DFT results

RbLiMoO₄ (lithium rubidium molybdate) (P2₁3) by an optimally tuned hybrid (PBE-based) → tuned share of exact exchange at short range 28.7 %, spread of the Wannier function that it's tuned on 2.93 Å²
MgNi(OH)6 (P1) by r²SCAN+rVV10 → formation energy -1.3 eV/atom
K₂CuRhBr₆ (Fm3̄m) by DFT-HSE06 → theoretical band gap 1.0 eV
YMnPt (P6̄2m), temperature: 1200 by PET-OMat, by classical dynamics at 300 K → linear thermal expansion at 300 K in dynamics under a universal potential 13.9 10⁻⁶/K
AgBiSn₂Se₄ (R3m) by HSEsol → theoretical least direct gap 0.28 eV, density 7.13 g/cm³, energy above competing phases 31 meV/atom
GdAuSn (Pnma) by DFT-r2SCAN → density 11.12 g/cm³, energy above competing phases 86 meV/atom, cohesive energy 4.39 eV/atom, states at Fermi level 0.39 per eV per atom
NaBa₃Ru (P6₃/mmc) by r²SCAN+rVV10 → density 4.15 g/cm³, cohesive energy 2.73 eV/atom
KLaTeS (R-3m) by r²SCAN+rVV10 → magnetic moment 0.0 μB/atom